First-principles data

Calculations on a sheet of Hf2ZrTaS8 (C2/m) (1 layer) with r2SCAN+D3(BJ)-ATM yield a N(E) within ~0.2 eV of E_F of 0.397 states/eV per atom.
Calculations on Pt8Al(100) (#139) (4.1 Å thick film) with r2SCAN meta-GGA yield a N(E) within ~0.2 eV of E_F of 1.808 states/eV per atom.
With r2SCAN meta-GGA, we obtain for MgScRhPd (#216) a N(E) within ~0.2 eV of E_F of 0.481 states/eV per atom and an avg. Fermi velocity v_F of 4.252 10⁵ m/s.
Calculations on a sheet of TaPtS2Se2 (Cm) (1 layer) with rVV10 yield a N(E) within ~0.2 eV of E_F of 0.694 states/eV per atom.
Calculations on HfTi2Se6 (P-31m) with GAM yield a N(E) within ~0.2 eV of E_F of 0.258 states/eV per atom.
With vdW-DF-C09, we obtain for Ti3Ir2CuGaAl2(010) (#38) (18.6 Å thick film) a N(E) within ~0.2 eV of E_F of 0.580 states/eV per atom.
With DFT-LDA, we obtain for Sc3Sb2S(11-20) (#164) (5.9 Å thick film) a N(E) within ~0.2 eV of E_F of 0.531 states/eV per atom.
With HISS, we obtain for Ti3FeRh2(101) (#123) (8.4 Å thick film) a N(E) within ~0.2 eV of E_F of 0.378 states/eV per atom.